First-principles data

crystal  symmetry  system  method  result
WMoTe4  -  sheet, +1.6% biaxial strain in its plane  RPBE  direction-averaged hole mass mh (harmonic mean) 0.479 m₀
smithsonite (ZnCO3)  R-3c  +0.5% biaxial strain in the (0001) plane  DFT (PBEsol)  direction-averaged hole mass mh (harmonic mean) 1.659 m₀; total energy per atom referenced to zero strain 0.340 meV/atom; avg. in-plane stress (+ = tension) 1.424 GPa